Crystal; Symmetry; Functional; Mixing energy relative to CsRhSe2 and CsRhS2 in the R-3m structure [meV per atom]
Cs1 Rh1 S1 Se1; R3m; r2SCAN meta-GGA; 5.122
Cs2 Rh2 S3 Se1; Cm; HSE06 hybrid DFT; 7.232